{"compound": "orthorhombic Y₂O₃", "space_group": "Pbcn, no. 60", "system": "(010) surface plane, 11.6 Å film", "method": "LDA", "remark": "doubtful: it includes the strain energy of another functional's geometry", "surface energy σ [J/m2]": 1.7, "lab value": "Y2O3 (cubic, Ia-3): mean surface energy 1.66 J/m² (surface enthalpy)"}
{"compound": "hexagonal NbSi₂", "system": "(0001) surface plane, 6.6 Å film", "method": "PBE", "remark": "doubtful: it includes the strain energy of another functional's geometry", "surface energy σ [J/m2]": 2.2}
{"compound": "KY2AgO4", "space_group": "C2/m", "system": "(010) surface, 6.8 Å film", "method": "PBEsol", "surface energy σ [J/m2]": 0.9}
{"compound": "orthorhombic Mg₆SiSn₂", "space_group": "Immm, no. 71", "system": "(001) surface plane, 14.0 Å film", "method": "PET-MAD-S 1.6 (machine-learned potential)", "surface energy σ [J/m2]": 0.8}